Cd8TeSe7 (space group No. 156) by bond-order (force field) -> G_VRH 17.98 GPa, Young's modulus (Voigt–Reuss–Hill average) 47.97 GPa, maximum phonon frequency at Γ (simulation cell) 226.1 cm^-1, ΔH_mix relative to CdTe (P63mc) and CdSe (P63mc) 2.830 meV atom⁻¹, νH 0.334, longitudinal wave velocity of the polycrystalline aggregate 3.527 km/s
CdSe (space group No. 129) by MACE-MPA-0+D3(BJ) (machine-learned potential) -> G_VRH 9.76 GPa, Young's modulus (Voigt–Reuss–Hill average) 24.95 GPa, c11 48.01 GPa, c12 37.24 GPa, c13 15.82 GPa, c33 11.19 GPa; vs measured: CdSe (P63mc): shear modulus 15.3 GPa, Young's modulus 50 GPa
In2TeSe (space group Pmn21) by MACE-MPA-0+D3(BJ) (machine-learned potential) -> G_VRH 12.46 GPa, Young's modulus (Voigt–Reuss–Hill average) 31.86 GPa, νH 0.278
NiAl7 (space group No. 187) by EAM (force field) (remark: doubtful: it relaxed to a cell whose proportions differ from the given one's by over 8%) -> G_VRH 29.89 GPa, Young's modulus (Voigt–Reuss–Hill average) 80.12 GPa, c11 145.0 GPa, c12 67.97 GPa, c13 55.40 GPa, c33 113.1 GPa
Si3GeC2 (space group Pm) by PET-OMat-S (machine-learned potential) -> G_VRH 91.18 GPa, Young's modulus (Voigt–Reuss–Hill average) 222.9 GPa, maximum phonon frequency at Γ (simulation cell) 698.6 cm^-1, ΔH_mix relative to SiGe (Pm) and SiC (Pm) 13.01 meV atom⁻¹
MoRuN2 (space group P63/mmc) by PET-OMat-S (machine-learned potential) -> G_VRH 114.2 GPa, Young's modulus (Voigt–Reuss–Hill average) 302.3 GPa, c11 469.2 GPa, c12 216.2 GPa, c13 157.6 GPa, c33 562.1 GPa
Ge2SiP3 (space group Cm) by SevenNet-l3i5+D3(BJ) (machine-learned potential) -> G_VRH 19.20 GPa, Young's modulus (Voigt–Reuss–Hill average) 46.54 GPa
ScInO3 (space group No. 161) by SevenNet-l3i5 (machine-learned potential) -> G_VRH 64.54 GPa, Young's modulus (Voigt–Reuss–Hill average) 170.7 GPa, c11 265.9 GPa, c12 137.2 GPa, c13 110.3 GPa, c33 211.1 GPa
BaSrTiNbO6 (space group No. 216) by MACE-MPA-0 (machine-learned potential) -> G_VRH 88.98 GPa, Young's modulus (Voigt–Reuss–Hill average) 225.7 GPa, maximum phonon frequency at Γ (simulation cell) 666.7 cm^-1, ΔH_mix relative to Sr2TiNbO6 (I4/m) and Ba2TiNbO6 (I4/m) 8.345 meV atom⁻¹, νH 0.268, longitudinal wave velocity of the polycrystalline aggregate 7.000 km/s
CsRbLiInCl6 (space group No. 216) by PBEsol -> G_VRH 13.30 GPa, Young's modulus (Voigt–Reuss–Hill average) 33.77 GPa, maximum phonon frequency at Γ (simulation cell) 284.1 cm^-1, νH 0.269, longitudinal wave velocity of the polycrystalline aggregate 3.468 km/s, polycrystalline shear wave velocity 1.949 km/s
Ba2HfZrO6 (space group No. 123) by PBE+D3(BJ) -> G_VRH 99.16 GPa, Young's modulus (Voigt–Reuss–Hill average) 246.1 GPa, c11 285.9 GPa, c12 109.6 GPa, c13 79.40 GPa, c33 316.5 GPa
GeBiSbSe4 (space group No. 160) by LDA -> G_VRH 31.04 GPa, Young's modulus (Voigt–Reuss–Hill average) 76.63 GPa, c11 101.9 GPa, c12 28.23 GPa, c13 30.53 GPa
Y3Sc2AlN6 (space group No. 156) by MACE-MPA-0 (machine-learned potential) -> G_VRH 117.0 GPa, Young's modulus (Voigt–Reuss–Hill average) 290.3 GPa, c11 351.5 GPa, c12 119.6 GPa, c13 89.12 GPa, c33 380.8 GPa
Cs3K9In2As6 (space group Pm) by PET-OMat-S (machine-learned potential) -> G_VRH 5.30 GPa, Young's modulus (Voigt–Reuss–Hill average) 13.91 GPa, maximum phonon frequency at Γ (simulation cell) 201.2 cm^-1, ΔH_mix relative to Cs6InAs3 (P21/m) and K6InAs3 (P21/m) 11.26 meV atom⁻¹, νH 0.312, longitudinal wave velocity of the polycrystalline aggregate 2.446 km/s
LuAlTa2O8 (space group No. 71) by SevenNet-0 (machine-learned potential) -> G_VRH 86.75 GPa, Young's modulus (Voigt–Reuss–Hill average) 224.1 GPa, maximum phonon frequency at Γ (simulation cell) 798.1 cm^-1, νH 0.291, longitudinal wave velocity of the polycrystalline aggregate 6.025 km/s, polycrystalline shear wave velocity 3.270 km/s
K2Li2HfTiN4 (space group No. 121) by PET-OMat-S (machine-learned potential) -> G_VRH 20.62 GPa, Young's modulus (Voigt–Reuss–Hill average) 55.63 GPa, maximum phonon frequency at Γ (simulation cell) 731.5 cm^-1, ΔH_mix relative to KLiTiN2 (P-4m2) and KLiHfN2 (P-4m2) 7.164 meV atom⁻¹, νH 0.349
ZnSnCTe (space group No. 160) by MACE-MPA-0 (machine-learned potential) -> G_VRH 14.67 GPa, Young's modulus (Voigt–Reuss–Hill average) 40.54 GPa, c11 79.27 GPa, c12 38.94 GPa, c13 42.84 GPa, c33 113.3 GPa
Tm4CdHgS8 (space group F-43m) by MACE-MPA-0 (machine-learned potential) -> G_VRH 21.16 GPa, Young's modulus (Voigt–Reuss–Hill average) 56.86 GPa, maximum phonon frequency at Γ (simulation cell) 319.2 cm^-1
BiGaTe3 (space group C2/m) by MACE-MPA-0 (machine-learned potential) -> G_VRH 9.80 GPa, Young's modulus (Voigt–Reuss–Hill average) 26.71 GPa, maximum phonon frequency at Γ (simulation cell) 135.4 cm^-1, νH 0.363, longitudinal wave velocity of the polycrystalline aggregate 2.571 km/s, polycrystalline shear wave velocity 1.193 km/s
Cd3ZnSe2S2 (space group No. 25) by Stillinger-Weber (force field) -> G_VRH 36.06 GPa, Young's modulus (Voigt–Reuss–Hill average) 90.82 GPa, ΔH_mix relative to Cd3ZnSe4 (Pmm2) and Cd3ZnS4 (Pmm2) 5.844 meV atom⁻¹
In5Al3AsPSb6 (space group Pm) by PBEsol (remark: doubtful) -> G_VRH 24.16 GPa, Young's modulus (Voigt–Reuss–Hill average) 62.29 GPa, νH 0.289, Vickers hardness HV from an empirical formula 3.649 GPa, longitudinal wave velocity of the polycrystalline aggregate 3.992 km/s, polycrystalline shear wave velocity 2.175 km/s
CaIn2Si2 (space group No. 99) by PET-OMat-S (machine-learned potential) -> G_VRH 22.41 GPa, Young's modulus (Voigt–Reuss–Hill average) 57.16 GPa, c11 70.66 GPa, c12 30.32 GPa, c13 27.14 GPa, c33 70.83 GPa
InGa2Al2N5 (space group No. 8) by SevenNet-0 (machine-learned potential) -> G_VRH 87.30 GPa, Young's modulus (Voigt–Reuss–Hill average) 224.3 GPa, νH 0.285, Vickers hardness HV from an empirical formula 13.18 GPa
Ga3Al2P3As2 (space group No. 44) by SevenNet-l3i5 (machine-learned potential) -> G_VRH 35.97 GPa, Young's modulus (Voigt–Reuss–Hill average) 92.52 GPa